DFT results

| Crystal | Space group | System | Functional | Result |
|---|---|---|---|---|
| Cs2Sr2PAs | P4mm, No. 99 | neutral Sr vacancy defect, 24-atom supercell | HISS | calculated widest gap near the Fermi level 1.134 eV; calculated gap between filled and empty levels 0.000 eV; net spin moment of the cell 2 μB; largest spin moment on one atom 0.387 μB |
| AgSbTe2 | P-3m1, No. 164 | neutral Ag vacancy defect (site 1 of 2), 36-atom supercell | TM | density of states within about 0.4 eV of the Fermi level 0.521 states/eV per atom |
| ilmenite-type ZnSnO3 | R-3, No. 148 | substitutional Ag impurity at the Sn site, substituted fraction x = 1/8 | r2SCAN+rVV10 | substitution energy 6.67 eV |
| BaAg3In4 | P4/mmm, No. 123 | substitutional Al impurity at the In site, dopant: Al, 25% | r2SCAN+SOC | density of states within about 0.4 eV of the Fermi level 0.420 states/eV per atom |